Simulation summary

Calculations on Hf₂Nb₂Rh (I4/mmm, #139) with r2SCAN yield a mean Bader charge (Hf) of 1.12 e, a mean Bader charge (Nb) of -0.28 e and a mean Bader charge (Rh) of -1.68 e.

Calculations on zirconium pyroarsenate (P2₁/c, #14) with r2SCAN shifted to the HSE06 gap yield a refractive index at long wavelengths of 1.69, an electronic permittivity of 2.87, a refractive index at 589 nm of 1.72, a birefringence at long wavelengths of 0.022, a birefringence at 589 nm of 0.023 and a Abbe number of 45.

Calculations on CsNa₂PuF₆ (R3, #146) with r2SCAN yield a nearest neighbours (Na–F) of 2.25 Å, a nearest neighbours (Pu–F) of 2.29 Å and a nearest neighbours (Cs–F) of 2.91 Å.

With r2SCAN+U shifted to the HSE06 gap, we obtain for MnAl₂TeO₈ (Cmmm, #65) an onset of direct absorption at 1 per μm of 3.32 eV, a calculated onset above band gap of 0.38 eV, an onset of direct absorption at 10 per μm of 4.22 eV, a direct absorption at 589 nm of 0.00 per μm and an efficiency of an ideal solar cell 0.5 μm thick by direct absorption of 2.1 %.

With r2SCAN+rVV10, we obtain for KMo₃S₃ (P6₃/m, #176) an interband ε2 (3 eV) of 15 and an interband ε2 (5 eV) of 8.7.

With r2SCAN+rVV10 shifted to the HSE06 gap, we obtain for K3Mg2Br7 (Cmmm) an onset of direct absorption at 1 per μm of 4.86 eV, a calculated onset above band gap of 0.37 eV, an onset of direct absorption at 10 per μm of 5.91 eV, a direct absorption at 589 nm of 0.00 per μm and an efficiency of an ideal solar cell 0.5 μm thick by direct absorption of 0.0 %.

With r2SCAN, we obtain for FeCoPt₃ (P2₁/m, #11) an electrons per atom (filled shells, Fe 3d) of 6.5, a band centre from the Fermi level (filled shells, Fe 3d) of -3.63 eV, an electrons per atom (filled shells, Co 3d) of 7.7, a band centre from the Fermi level (filled shells, Co 3d) of -2.72 eV, an electrons per atom (filled shells, Pt 5d) of 9.0 and a band centre from the Fermi level (filled shells, Pt 5d) of -3.70 eV.

Calculations on La₂₁Cr₈Sn₇C₁₂ (R3m, #160) with r2SCAN yield a calculated band gap with spin-orbit coupling of 0.00 eV.